Computed values

| formula | space group | case | theory | remark | ΔE_sub [eV] |
|---|---|---|---|---|---|
| orthorhombic ZrGe2Si3N8 | Imm2 | O_N center (next to 1 Ge and 3 Si), 1 out of 16 | HSE | doubtful: it includes the strain energy of another functional's geometry | -0.68 |